Computed values

Sr₃CaSO₃ [Pm3̄m, cubic] / HSE06 (remark: doubtful: the cell and its end members may not have kept one structure) / ΔH_mix relative to Sr₃CaO₄ (Pm3̄m) and Sr₃CaS₄ (Pm3̄m) 279.3 meV atom⁻¹